[GAM] cubic MgScPtAu (F-43m): density of states within about 0.4 eV of the Fermi level = 0.529 states/eV per atom
[DFT-LDA] tetragonal TaRh(101) surface (P4/mmm), 4.6 Å thick: density of states within about 0.2 eV of the Fermi level = 1.251 states/eV per atom
[r²SCAN] Ni8Ge3Si (Imm2), neutral Ni vacancy (site 1 of 5), 36-atom cell, from the pure elements: defect formation energy = 0.0 eV
[r²SCAN] rhombohedral PbSnSSe (R3m), neutral vacant Sn site (Vac_Sn) (next to 6 Se), supercell size: 32 atoms, reference: pure elements (remark: doubtful: it includes the strain energy of another functional's geometry): defect formation energy = 0.8 eV
[GGA-PBEsol] tetragonal Cu2InAlS4 (I-42m): elastic Debye temperature = 331.2 K
[GGA-PBEsol] tetragonal Zr2Ge (I4/mmm): lowest optical phonon at the zone centre (negative if imaginary) = 103.7 cm⁻¹
[GGA-PBEsol] tetragonal SrTiIr(100) surface (P4/nmm), 6.4 Å thick: density of states within about 0.2 eV of the Fermi level = 1.325 states/eV per atom
[MS-B86bl] Mg4PdAl (I422), (100) surface, 16.8 Å film: work function = 3.4 eV